When an O atom (bonded to 2 In and 1 Ga at 1.83 to 2.10 Å) in amorphous In-Ga-Zn oxide (In:Ga:Zn = 3:1:1) (defect-free, quenched sample 3) is calculated with r2SCAN with semicore states (remark: such values missed their lab check; a learned potential made the glass), the ¹⁷O quadrupole coupling C_Q (eQV_zz/h) is 4.06 MHz.

We ran ωB97M(2)//PBE0-D3(BJ) on the gas-phase reaction InMe2(OiPr) + H2O → InMe(OH)(OiPr) + CH4 (remark: not checked against measurements; the barrier from the reactants' complex may be much higher) and found that its one-step enthalpic barrier at 298 K, measured from the isolated reactants is 60.1 kJ/mol.

We ran transition-state theory on HSE06-D3(BJ)//r2SCAN+rVV10 on the reaction O-H* + SiH3(NiPr2) → O-SiH3* + HNiPr2 (first ligand exchange) on amorphous SiO2 with 4.1 OH/nm² (in-plane supercell area 1.45 nm²) (remark: r2SCAN+rVV10 missed its lab check on barriers; one patch of a glass that a learned potential made; the products lie above the transition state; the reference surface relaxed to a lower form) and found that its base-10 logarithm of the rate constant (s⁻¹) at 100 °C, with the adsorbed state as the initial state is 8.3, its base-10 logarithm of the rate constant (s⁻¹) at 200 °C, with the adsorbed state as the initial state is 9.1, its base-10 logarithm of the rate constant (s⁻¹) at 300 °C, with the adsorbed state as the initial state is 9.6 and its base-10 logarithm of the rate constant (s⁻¹) at 400 °C, with the adsorbed state as the initial state is 10.0.

When initially bare amorphous HfO2, after replacing 2.5 O per nm² by 2 F each (1.20 nm² cell) is calculated with r2SCAN+rVV10 (remark: a rebuilt layer, which a real surface needn't reach; one patch of a glass that a learned potential made), the shift of the vacuum level from the unmodified surface, relative to the potential deep in the slab is 0.16 eV.

We ran r2SCAN ΔSCF on r2SCAN+rVV10 geometries on a surface Si atom (bonded to O and 3 Si; 2.6 Å below the adsorbate-free surface's top heavy atom) beside reacted H2O2 (split into 2 × OH (on Si)) on Si(100)-(2×1), with one OH and one H on each dimer, and every OH on the same side of the row (coverage 0.85 per nm²) (remark: other products may be lower) and found that its E_B(Si 2p3/2) (adsorbate-free surface E_vac = 0, calibrated to one experimental line) is 104.47 eV, its Si 2p3/2 binding energy shift relative to the substrate peak is 0.90 eV, its initial-state term of ΔE_B(Si 2p3/2) relative to the substrate line is 0.56 eV and its final-state term of ΔE_B(Si 2p3/2) relative to the substrate peak is 0.34 eV.

When an interstitial H atom in a stack of amorphous HfO2 between two W(110) electrodes, with 6.2 excess O atoms per nm² (N = 8.8×10¹³ cm⁻², 1.2 Å from the electrode's outermost plane at interface 1) is calculated with DFT (r2SCAN) (remark: one site in one model; only its sign was checked against measurements), the electron Schottky barrier shift (positive if the effective work function rises) is 0.02 eV.

We ran harmonic transition-state theory on r2SCAN+rVV10//rev-vdW-DF2 on the reaction cyclo[CCCH2CHCCHCH2CH]* + O* → cyclo[CCCH2CHCCCH2CH]* + OH* on Ir(111) (remark: the same calculation in rev-vdW-DF2 missed its lab check on barriers; a much lower path may exist) and found that its log10(k_f/s⁻¹) at 200 °C, per site at unit coverages is -2.8, its log10(k_f/s⁻¹) at 300 °C, per site at unit coverages is 0.1, its log10(k_f/s⁻¹) at 400 °C, per site at unit coverages is 2.1 and its log₁₀(k_−1/s⁻¹), reverse step, per site with θ = 1 for each reacting adsorbate, T = 300 °C is 0.4.

We ran DFT (r2SCAN) on STHs (O-O peroxide defect, q = +2) in a-In-Zn-O (In/Zn = 2/1) (charge +2, as a peroxide ion, with O bonded to In at 2.17 Å, Zn at 2.41 Å, and O bonded to Zn at 2.01 Å, In at 2.23 Å, In at 2.47 Å) (remark: a learned potential made the glass; the holes would rather be in the valence band) and found that its length of the O-O bond is 1.494 Å, its highest harmonic LVM wavenumber of the defect in a rigid host is 844 cm⁻¹ and its mean Bader atomic charge Q_B of the specified O atoms is -0.72 e.

When HfRh (Pm-3m) (r2SCAN structure) is calculated with r2SCAN+SOC + Boltzmann transport with a constant mean free path (remark: the same calculation in r2SCAN missed its lab check; the lattice has imaginary phonons at 295 K in one or more functionals), the 295 K ordinary Hall coeff. (low field, − for electrons, + for holes) is -0.751 ×10⁻¹⁰ m³/C.

When tricarbonyl(trimethylenemethane)ruthenium adsorbed on a full inhibitor layer of acetylacetone (enol) (bound by Hacac + NH2* → C5H7O2* + NH3; 3.4 per nm²), less one molecule per cell, on amorphous Si3N4 with surface densities of 4.3 NH2 and 4.3 NH per nm² (in-plane cell area 1.16 nm²) is calculated with transition-state theory on optB88-vdW//r2SCAN+rVV10 (remark: not checked against measurements; one patch of a glass that a learned potential made; the slab has a lower form; with estimated vibrations), the Arrhenius parameter E_a of molecular desorption at 250 °C is 0.79 eV, the log10(k_des/s⁻¹) for molecular desorption at 150 °C is 8.1, the log10(k_des/s⁻¹) for molecular desorption at 250 °C is 9.9 and the log10(k_des/s⁻¹) for molecular desorption at 350 °C is 11.1.

When gaseous SeO2Br (name: bromodioxoselenium) is calculated with binary-encounter-Bethe (BEB) theory on Hartree-Fock orbitals with an ωB97M-V threshold (remark: not checked against measurements; its ionization threshold is unsure), the electron-impact TICS at 12 eV is 0.0557 Å², the electron-impact TICS at 15 eV is 0.833 Å², the electron-impact TICS at 20 eV is 2.65 Å², the electron-impact TICS at 30 eV is 5.49 Å², the electron-impact TICS at 50 eV is 8.06 Å² and the electron-impact TICS at 70 eV is 8.78 Å².

We ran ωB97M-V//r2SCAN+rVV10 on the reaction In* + 3 F* + Sn(acac)2(g) → In vacancy + InF2(acac)(g) + SnF(acac)(g) at a top In atom (originally bonded to 6 F) on InF3(01-12) surface (1.17 nm² slab cell) (remark: r2SCAN+rVV10 missed its lab check on which materials etch) and found that its overall reaction energy per atom removed is 3.74 eV.

We ran DFT (r2SCAN) on an In atom (neighbours O at 2.02, 2.15, 2.17, 2.22 and 2.45 Å; H at 2.08 Å; nearest metal Ga at 2.97 Å; 2.08 Å from the defect) at interstitial H (charge 0; as H on metal; nearest metals Zn at 1.6 Å, In at 2.1 Å, Zn at 3.2 Å, In at 3.5 Å and Ga at 3.6 Å) in low-density amorphous InGaZnO4 (4.75 g/cm³) (remark: a learned potential made the glass; the structure isn't a minimum in HSE06; this method's Ga and In couplings were 30 to 70% too small in two measured radicals; the isotropic part lacks core polarization; this form is never the stable one in HSE06) and found that its ¹¹⁵In Fermi contact hyperfine coupling is -244 MHz, its ¹¹⁵In A-tensor principal value (smallest by absolute value) is -223 MHz, its ¹¹⁵In A-tensor principal value (middle by absolute value) is -249 MHz and its strongest principal hyperfine coupling to the indium-115 nucleus is -260 MHz.

We ran r2SCAN+rVV10//rev-vdW-DF2 on CH3C(CH3)N on Ni(111) (remark: the same calculation in rev-vdW-DF2 missed its lab check) and found that its formation energy (gas-phase references: CH4, NH3, H2) is 1.97 eV.

We ran r2SCAN+rVV10 on perovskite-type CaZrO3 ((001) film, 0% biaxial epitaxial strain, Pnma) (remark: not checked against measurements) and found that its average length of the bonds to calcium is 2.438 Å, its minimum first-shell bond length R_min of Ca is 2.317 Å, its effective number of nearest neighbors around Ca is 6.3, its maximum Ca displacement from the ideal position is 0.31 Å, its average length of the bonds to zirconium is 2.098 Å and its minimum first-shell bond length R_min of Zr is 2.092 Å.

When CHCHCHCHC* → CCHCHCHC* + H* on Rh(111) is calculated with optB88-vdW//rev-vdW-DF2 (remark: the same calculation in rev-vdW-DF2 missed its lab check), the E_TS − E_IS, with the adsorbed reactant as initial state is 0.42 eV.

We ran r2SCAN-D4//ωB97X-D3(BJ) on the gas-phase dissociative ionization e⁻ + Si(SiH3)F2 → SiF2⁺ + SiH3 + 2 e⁻ (remark: not checked against measurements) and found that its thermodynamic threshold energy at 0 K is 11.83 eV.

When conversion of surface-bound cyclo[C(CH2CH3)(O)CHCHCHCH] to cyclo[C(CH2CH3)(O)CCHCHCH] by O adatoms, with OH* as co-product, on Ru(10-15) is calculated with RPBE//rev-vdW-DF2 (remark: not checked against measurements), the energy of reaction with all species adsorbed separately is 0.47 eV.

We ran ωB97M-V//ωB97X-D3(BJ) on gaseous HfCl3(NEt2) (name: trichloro(diethylamido)hafnium) and found that its Hf-centred 5d character of the orbital holding the additional electron in the structurally relaxed anion is 64 %, its Hf-centred 6s character of the orbital holding the additional electron in the structurally relaxed anion is 18 %, its Cl-centred 3p character of the orbital holding the additional electron in the structurally relaxed anion is 8 %, its portion of the geometry-optimised anion's extra-electron orbital falling outside the shells occupied in the free atoms is 8 % and its excess-electron orbital RMS radius (optimised anion) is 1.8 Å.

When Ta at an interstitial site in trigonal Te (P3121, No. 152) is calculated with DD-RSH-CAM (remark: an unsure finite-size correction; a lower state may be missing; spin-orbit coupling matters here, and is left out; less sure for a partly filled d or f shell; a charge may not be stable; this method missed its lab check), the trap level E_t − E_v (3+/2+) is 0.02 eV, the trap depth E_c − E_t (3+/2+) is 0.43 eV, the trap level E_t − E_v (2+/+) is 0.29 eV, the trap depth E_c − E_t (2+/+) is 0.16 eV, the trap level E_t − E_v (+/0) is 0.32 eV and the donor ionization energy (+/0) is 0.12 eV.

When Pca2₁ HfO2 with La on 6.25% and Nb on 6.25% of the cation sites (film orientation (001), biaxial strain 0%, alloy model: one Hf28La2Nb2O64 SQS, domain state: single, tensor axes: 1 = long axis, 3 = P direction from the fluorite reference) is calculated with r2SCAN+rVV10 (remark: not checked against measurements), the elastic stiffness coefficient c44 (Voigt notation) is 92 GPa, the elastic stiffness coefficient c55 (Voigt notation) is 88 GPa and the elastic stiffness coefficient c66 (Voigt notation) is 127 GPa.

When Si-Si oxidation in Si(SiH3)(OH)2-SiH3 (Si cluster model) by aqueous H2O2 + NH3 (3 additional explicit water molecules, 1 M preassociated etchant, stepwise oxidation) is calculated with r2SCAN-D4/SMD//B3LYP-D4 (remark: this method missed its lab check), the activation free energy at 25 °C (largest rise from the reactants or any earlier minimum) is 47.0 kJ/mol and the common logarithm of the transition-state theory (TST) rate per bond per second with 1 molar pre-associated etchant at 25 °C is 4.6.

We ran HISS on substitutional N on the O site in amorphous In-Ga-O (In:Ga = 2:1) (O site with In nearest neighbors at 2.08, 2.14, 2.15 and 2.40 Å before doping, E_C − E_F = 0, energies referred to ½N2 and ½O2) (remark: a learned potential made the glass; not checked against measurements, and a related check on crystals missed; a single hole may be bound too weakly; one site in one model) and found that its formation energy at charge 0 is 4.79 eV.

When the reaction CF3COOH → O2CCF3* + H* on amorphous Al2O3 with 7.2 OH per nm² (1.11 nm² cell) is calculated with HSE06-D3(BJ)//r2SCAN+rVV10 (remark: r2SCAN+rVV10 missed its lab check on barriers; one patch of a glass that a learned potential made; other bonds change too; the slab has a lower form), the activation barrier from the adsorbed state is 0.04 eV and the transition-state level, with the zero of energy at the separated reactants is -1.22 eV.